Simulation summary

| compound | symmetry | system | functional | frequency ω at which the normalized cumulative κL of 100 nm grains reaches 50% [cm⁻¹] | frequency ω at which the normalized cumulative κL of 100 nm grains reaches 90% [cm⁻¹] |
|---|---|---|---|---|---|
| FeTaO4 | Pbcn, #60 | temp. 600 K | r²SCAN+U | 83 | 316 |